Calculated properties

Li2CeI6 in P-31m by r²SCAN+rVV10 => ΔHf -1.33 eV/atom
Ta3VB8 in P6/mmm by r2SCAN meta-GGA => ΔHf -0.70 eV/atom
strontium gallium silicide Sr2GaSi3 in Pmm2, no. 25 by r2SCAN meta-GGA => ΔHf -0.46 eV/atom
Mg-Ti-Ni-Ir compound MgTiNiIr in F-43m, no. 216 by r2SCAN meta-GGA => ΔHf -0.57 eV/atom
calcium rhodium silver silicide Ca2Rh5AgSi2 in P4/mbm, no. 127 by r2SCAN meta-GGA => ΔHf -0.67 eV/atom
gold tin antimonide Au3SnSb3 in P-1, no. 2 by r²SCAN+rVV10 => ΔHf 0.06 eV/atom
hafnium zirconium niobium oxide HfZr2NbO in P4/mmm, no. 123 by r2SCAN meta-GGA => ΔHf -1.11 eV/atom
Y8Sn3Te4S in R-3m, no. 166 by r²SCAN+rVV10 => ΔHf -1.45 eV/atom
Ba-Mg-Ni compound BaMg3Ni in Pm-3m, no. 221 by r2SCAN meta-GGA => ΔHf -0.05 eV/atom
NaPuMoO4(SO4) in I-4, no. 82 by r²SCAN+U => ΔHf -2.33 eV/atom
Tm4O4(BO3)Cl in P21/c, no. 14 by r2SCAN meta-GGA => ΔHf -3.67 eV/atom
CsAgBrCl in P4/nmm, no. 129 by r²SCAN+rVV10 => ΔHf -1.37 eV/atom